DFT results

Calculations on an O atom (bonded to 1 In, 1 Ga and 2 Zn; 2.55 Å from the defect) at an O vacancy (charge +2; the missing O was bonded to 2 In and 2 Zn; nearest metals Zn at 2.0 Å, In at 2.2 Å, In at 2.5 Å, Zn at 2.6 Å and Ga at 3.1 Å) in amorphous InGaZnO4 with r²SCAN (remark: such values missed their lab check; a learned potential made the glass; includes a lasting rearrangement of the glass) yield an electric quadrupole coupling constant C_Q of the O-17 nucleus of 1.33 MHz and an EFG asymmetry parameter η of 0.75.

Calculations on an O atom (bonded to 1 In and 3 Zn; 3.38 Å from the defect) at an O vacancy (charge +2; the missing O was bonded to 1 In, 1 Ga and 2 Zn; nearest metals Zn at 2.0 Å, Ga at 2.1 Å, In at 2.3 Å, Zn at 2.8 Å and Zn at 3.0 Å) in amorphous In-Ga-Zn oxide (In:Ga:Zn = 5:1:6) with r²SCAN (remark: such values missed their lab check; a learned potential made the glass) yield an electric quadrupole coupling constant C_Q of the O-17 nucleus of 2.73 MHz and an EFG asymmetry parameter η of 0.85.

With PBEsol on rescaled r2SCAN geometries, we obtain for a free-standing 3.04 nm thick (110) film of NiAl [Pm-3m] (15 atomic layers, 300 K, current along [001]) (remark: not checked against measurements) a ballistic conductance per unit width for a Fermi level shift of -0.2 eV of 37.2 G₀/nm, a ballistic conductance per unit width for a Fermi level shift of -0.1 eV of 36.8 G₀/nm, a ballistic conductance per unit width for a Fermi level shift of +0.1 eV of 35.8 G₀/nm and a ballistic conductance per unit width for a Fermi level shift of +0.2 eV of 35.3 G₀/nm.

With RPBE//rev-vdW-DF2, we obtain for the reaction Al(C2H5)3(g) → 1/4 Al4C3(s) + 3/2 C(s) + 15/4 CH4(g) (remark: this method missed its lab check, putting depositions too far uphill) a ΔE_el for the reaction of -2.22 eV, a ΔG_rxn (200 °C, each gas at 1 bar) of -3.72 eV, a ΔG_rxn (300 °C, each gas at 1 bar) of -3.99 eV and a ΔG_rxn (400 °C, each gas at 1 bar) of -4.25 eV.

With r2SCAN on HSE06 geometries, we obtain for the point defect Si_i in α-quartz SiO2 [P3221, No. 154] (charge +1, spin 1/2, about C1 symmetry, nucleus: O with 3 Si at 1.74 to 1.85 Å, 1.85 Å from the atom with the most spin) (remark: the state is in doubt) a C_Q(¹⁷O) of 5.67 MHz and a Voronoi spin population of the atom of 0.034 electrons.

Calculations on the 180° DW on (10-10) in wurtzite-type Al0.750In0.250N (IDB* boundary (zigzag), random-alloy model with 216 sites, one configuration only) with HSE06 on r2SCAN+rVV10 geometries (remark: not checked against measurements) yield a domain wall energy per unit area of 227 mJ/m² and a mean areal energy barrier for flat-wall motion over one step of 553 mJ/m².

Calculations on the reaction N-H* + SiI4 → N-SiI3* + HI (first ligand exchange) on β-Si3N4(0001) with 6.0 NH2 and 6.0 NH per nm² (1.50 nm² cell) with HSE06-D3(BJ)//r2SCAN+rVV10 (remark: r2SCAN+rVV10 missed its lab check on barriers; a lower path may exist) yield an activation barrier relative to the adsorbed state of 0.86 eV, an apparent activation energy (TS relative to the separated reactants) of 0.14 eV, a ΔE‡_rev (adsorbed products) of 1.33 eV and an overall barrier height, largest energy difference between any state and a later, higher one, counting desorption of 0.86 eV.

Calculations on the 8-formula-unit SrTiO3 perovskite supercell with 3 La substituted for Sr and 3 Al for Ti (a single unstressed quasi-random cell) with GGA-PBEsol (remark: not checked against measurements) yield a total energy relative to the perovskite end members (0.625 SrTiO3 + 0.375 LaAlO3) of 34.0 meV per formula unit.

With r2SCAN+rVV10//rev-vdW-DF2, we obtain for CH3CH2CH3* → CH3CHCH3* + H* on the Mo/Si-terminated (110) surface of tetragonal MoSi2 (remark: the same calculation in rev-vdW-DF2 missed its lab check) an intrinsic activation energy of the surface step, from the adsorbed reactant of 1.07 eV and a saddle-point energy with respect to the gaseous reactant of 0.55 eV.

Calculations on the point defect As_O in TiZrPb2O6 [R3m, No. 160] (Wyckoff site 9b, coordinated by 1 Zr, 1 Ti and 1 Pb at an average distance of 2.19 Å) with r2SCAN with HSE06 band edges (remark: this method missed its lab check on levels) yield a ZPL position for electron capture by a center of charge 0 of 2.13 eV, a d_FC (electron capture, initial charge state 0) of 0.66 eV, an average phonon energy ⟨ħω⟩ for electron trapping at a defect of charge 0 of 46 meV, a classical barrier for nonradiative electron capture in the 0 charge state of 0.81 eV and a PL FWHM (300 K, electron capture, initial charge 0) of 0.49 eV.

With PBEsol on r2SCAN geometries, we obtain for an extra Zn atom in organosilicate glass (SiCOH) with two methyl groups to three Si (charge +1, Fermi level at mid-gap, mean over cells' lowest sites) (remark: not checked against measurements; the glass is a bond-switching model) an insertion energy relative to bulk Zn of 2.67 eV and a solution energy relative to a free Zn atom of 1.09 eV.

Calculations on a single WSe2 layer in the AcA position atop an AbA CaC-stacked MoSe2 homobilayer (stacking notation starts at the bottom, capitals mark anions, common in-plane lattice imposed on the layers) with rev-vdW-DF2 (remark: not checked against measurements) yield a vertical distance between the adjacent surface atomic planes of layers 1 and 2, counted from the bottom of 3.155 Å and a vertical distance between the adjacent surface atomic planes of layers 2 and 3, counted from the bottom of 3.169 Å.